r²SCAN on r²SCAN+rVV10 geometries gives a C atom (bonded to 2 H, C and I) of intact adsorbed EtI on amorphous HfO2 surface with OH at an areal density of 6.7 nm⁻² (at a coverage of 0.84/nm²) (remark: one small patch, and a learned potential made the glass) a C Bader charge (ground state) of -0.18 e, a Bader charge of C with the core hole (hole charge included) of -1.09 e and a gain in QTAIM electron population of the adsorbate due to the core hole (exaggerates the charge transfer) of 0.13.

r²SCAN on r²SCAN+rVV10 geometries gives a C atom (in C12H33HfN4; bonded to 3 H and C; C-C 1.52 Å) of reacted Hf(NEtMe)4 (turned into C12H33HfN4 (with H from the slab, on O)) on amorphous SiO2 surface with OH at an areal density of 4.1 nm⁻² (at a coverage of 0.69/nm²) (remark: one small patch, and a learned potential made the glass; the surface is metastable, as it has a lower form; other products may be lower) a C Bader charge (ground state) of -0.04 e, a Bader charge of C with the core hole (hole charge included) of -1.10 e and a gain in QTAIM electron population of the adsorbate due to the core hole (exaggerates the charge transfer) of 0.03.

r²SCAN on r²SCAN+rVV10 geometries gives a C atom (in C2H6Al; bonded to 3 H and Al; one of 2 alike) of the adsorbed product of the step O-SiMe3* + AlMe3 → O-AlMe2* + SiMe4 (earlier: SiMe3(NMe2) binds at O-H and loses NMe2 as HNMe2) on hydroxylated (0001) surface of α-Al2O3 with a bridging OH density of 15.3 nm⁻² (at a coverage of 0.73/nm²) (remark: the product may have lower forms) a C Bader charge (ground state) of -0.70 e, a Bader charge of C with the core hole (hole charge included) of -1.35 e and a gain in QTAIM electron population of the adsorbate due to the core hole (exaggerates the charge transfer) of 0.10.

r²SCAN on r²SCAN+rVV10 geometries predicts that a C atom (bonded to 2 H and 2 C; C-C 1.52 to 1.53 Å) of intact adsorbed HexSH on Mo(110)-(2×1) with 0.5 ML of O in threefold hollow sites (at a coverage of 0.89/nm²) (remark: at best metastable, as a reacted form is lower) has a C Bader charge (ground state) of 0.04 e.

r²SCAN on r²SCAN+rVV10 geometries gives a C atom (bonded to 3 H and Si; one of 3 alike) of intact adsorbed SiMe3(NMe2) on clean TiN(100) (at a coverage of 0.86/nm²) a C Bader charge (ground state) of -0.78 e and a max–min spread in initial-state C 1s chemical shifts among like atoms of 0.09 eV.

r²SCAN on r²SCAN+rVV10 geometries gives a C atom (bonded to H and 2 C, and to Ru of the surface; one of 2 alike) of intact adsorbed thiophene on Ru(0001) (clean surface) (at a coverage of 0.99/nm²) (remark: at best metastable, as a reacted form is lower) a C Bader charge (ground state) of -0.10 e, a Bader charge of C with the core hole (hole charge included) of -1.19 e and a gain in QTAIM electron population of the adsorbate due to the core hole (exaggerates the charge transfer) of 0.85.